Calculated properties

BiCa2NaF4 (P4/mmm, no. 123)
functional: the learned potential PET-MAD, at its own relaxed structure and not DFT's
mean atomic volume of the MLFF-optimized structure: 19.08 Å3/atom
ML-potential energy of formation for structures optimised with the same potential: -3.071 eV per atom
ML-potential decomposition energy (negative if stable, all structures relaxed with the same potential): 220 meV/atom

Li3BaPd (I4/mmm)
functional: the learned potential PET-MAD, at its own relaxed structure and not DFT's
mean atomic volume of the MLFF-optimized structure: 23.63 Å3/atom
ML-potential energy of formation for structures optimised with the same potential: -0.257 eV per atom
ML-potential decomposition energy (negative if stable, all structures relaxed with the same potential): 1 meV/atom

NbAlN2 (P63/mmc, no. 194)
functional: the learned potential PET-MAD, at its own relaxed structure and not DFT's
mean atomic volume of the MLFF-optimized structure: 9.43 Å3/atom
ML-potential energy of formation for structures optimised with the same potential: -1.402 eV per atom
ML-potential decomposition energy (negative if stable, all structures relaxed with the same potential): 75 meV/atom

Al3CoTh3Si2 (P-62m, no. 189)
functional: the learned potential PET-OMATPES, at its own relaxed structure and not DFT's
mean atomic volume of the MLFF-optimized structure: 20.80 Å3/atom
ML-potential energy of formation for structures optimised with the same potential: -0.591 eV per atom
ML-potential decomposition energy (negative if stable, all structures relaxed with the same potential): 45 meV/atom

GaNb6Te (Pm-3, no. 200)
functional: the learned potential PET-MAD, at its own relaxed structure and not DFT's
mean atomic volume of the MLFF-optimized structure: 17.79 Å3/atom
ML-potential energy of formation for structures optimised with the same potential: -0.280 eV per atom
ML-potential decomposition energy (negative if stable, all structures relaxed with the same potential): -5 meV/atom

Na5KBN2 (P4/mmm, no. 123)
functional: the learned potential PET-MAD, at its own relaxed structure and not DFT's
mean atomic volume of the MLFF-optimized structure: 23.73 Å3/atom
ML-potential energy of formation for structures optimised with the same potential: -0.287 eV per atom
ML-potential decomposition energy (negative if stable, all structures relaxed with the same potential): 155 meV/atom

Al2ScLi (F-43m, no. 216)
functional: the learned potential PET-MAD, at its own relaxed structure and not DFT's
mean atomic volume of the MLFF-optimized structure: 16.94 Å3/atom
ML-potential energy of formation for structures optimised with the same potential: -0.196 eV per atom
ML-potential decomposition energy (negative if stable, all structures relaxed with the same potential): 207 meV/atom

In4CdRb2As (P4mm, no. 99)
functional: the learned potential PET-MAD, at its own relaxed structure and not DFT's
mean atomic volume of the MLFF-optimized structure: 31.00 Å3/atom
ML-potential energy of formation for structures optimised with the same potential: -0.324 eV per atom
ML-potential decomposition energy (negative if stable, all structures relaxed with the same potential): 38 meV/atom

Ga2Mg2N (P-3m1, no. 164)
functional: the learned potential PET-MAD, at its own relaxed structure and not DFT's
mean atomic volume of the MLFF-optimized structure: 16.75 Å3/atom
ML-potential energy of formation for structures optimised with the same potential: -0.393 eV per atom
ML-potential decomposition energy (negative if stable, all structures relaxed with the same potential): 120 meV/atom

Be14UC8 (P-3m1, no. 164)
functional: the learned potential PET-OMATPES, at its own relaxed structure and not DFT's
mean atomic volume of the MLFF-optimized structure: 7.39 Å3/atom
ML-potential energy of formation for structures optimised with the same potential: -0.288 eV per atom
ML-potential decomposition energy (negative if stable, all structures relaxed with the same potential): 18 meV/atom

BiAg2Ba2 (Immm, no. 71)
functional: the learned potential PET-MAD, at its own relaxed structure and not DFT's
mean atomic volume of the MLFF-optimized structure: 32.49 Å3/atom
ML-potential energy of formation for structures optimised with the same potential: -0.583 eV per atom
ML-potential decomposition energy (negative if stable, all structures relaxed with the same potential): 117 meV/atom

RhH2 (P4/nmm)
functional: the learned potential PET-MAD, at its own relaxed structure and not DFT's
mean atomic volume of the MLFF-optimized structure: 6.42 Å3/atom
ML-potential energy of formation for structures optimised with the same potential: 0.130 eV per atom
ML-potential decomposition energy (negative if stable, all structures relaxed with the same potential): 130 meV/atom